Calculations on NH3(ads) on NiAl(100) with Al termination with rev-vdW-DF2 yield a minimum adsorbate–surface N–Al distance of 2.04 angstrom and an adsorbate N–H bond length of 1.03 angstrom.